Calculated properties

crystal; space group; case; theory; density of states within about 0.2 eV of the Fermi energy [states/eV per atom]; spin polarization P close to the Fermi level [%]; highest spin moment of any atom [μB]
MnMgSi; P4/nmm; [001] axis strained uniaxially by +2.4%; MVS; 0.558; -2.67; 2.836